α-sodium hydroxide, +1.5% isotropic strain within the (001) plane by HSE06@PBE → calculated min. direct gap 4.742 eV
K2AgAlCl6 in Fm-3m by DFT (LDA) → calculated min. direct gap 1.954 eV
Cd8S3Se5 in No. 12 by hybrid DFT (HSE06) → calculated min. direct gap 0.593 eV
tin magnesium oxide (Sn5MgO6) in No. 99, +2.25% (001) biaxial strain, out-of-plane dimension fixed by r2SCAN+D3(BJ) → calculated min. direct gap 1.708 eV
Li2TaNbO6 in R-3 by DFT-PBE → calculated min. direct gap 3.179 eV
PZT 50/50 in No. 25, -3% uniaxial strain parallel to [010] by DFT-PBE → calculated min. direct gap 2.326 eV
SnPbSSe in R3m by DFT-PBEsol (remark: doubtful: the gap is so narrow that the bands may be crossed or inverted) → calculated min. direct gap 0.045 eV
GeSi3O8 in C2, -2% biaxial strain in the (100) plane by DFT (LDA) → calculated min. direct gap 4.836 eV
CaNbAsO6 in No. 149, same cell size and shape as PbNbAsO6 by HSE06@PBE → calculated min. direct gap 4.079 eV
cubic perovskite cesium cadmium fluoride in No. 221 by HSE06@PBE → calculated min. direct gap 6.338 eV
cadmium zinc sulfide (CdZnS2) in No. 46, -4.5% (100) biaxial strain, out-of-plane dimension fixed by HSE06@PBE → calculated min. direct gap 2.629 eV
In2PBr in No. 187, same cell size and shape as In2PCl by rev-vdW-DF2 → calculated min. direct gap 0.568 eV